Computed values

[r²SCAN+rVV10] non-crystalline CaMgSi2O6, reaction Ca-O + H2 → Ca-H + H-O of one molecule with one Ca-O bond, at one 2.24 Å bond picked for a low transition state, with the attacked Ca bonded to 5 O, and the leaving O to 1 Si, 1 Mg and 1 Ca at angles of 99° and 107° to the bond, before the molecule comes (remark: a learned potential made the glass): Bader charge of the attacked Ca = 1.61 e, Bader charge of the leaving O = -1.60 e